We ran DFT-r2SCAN on Sc2MgPt9 (P4/mmm) and found that its imaginary part of the dielectric constant due to interband transitions at 3 eV is 17 and its imaginary part of the dielectric constant due to interband transitions at 5 eV is 8.3.

We ran DFT-r2SCAN on Y3Ag3Ga8 (Immm) and found that its imaginary part of the dielectric constant due to interband transitions at 0.5 eV is 51, its imaginary part of the dielectric constant due to interband transitions at 0.75 eV is 41, its imaginary part of the dielectric constant due to interband transitions at 1 eV is 37, its imaginary part of the dielectric constant due to interband transitions at 1.25 eV is 37, its imaginary part of the dielectric constant due to interband transitions at 1.5 eV is 34 and its imaginary part of the dielectric constant due to interband transitions at 2 eV is 32.